Computed values

ruthenium monosilicide (space group No. 221), one excess Zn atom, kick-out configuration on an Si site by r2SCAN → Zn magnetic moment 0 Bohr magnetons, V_rel 25.0 Å3, shortest zinc-ruthenium distance 2.61 Å, shortest zinc-silicon distance 2.66 Å
zirconium carbide (space group No. 225), Zn diffusion by exchange with a vacancy, C-site substitutional–vacancy pair, vacancy also on the C site by r2SCAN → m_Zn, lowest-energy state 0 Bohr magnetons, defect relaxation volume in the ground state 12.7 Å3, d_min(Zn-Zr) in the lowest-energy configuration 2.56 Å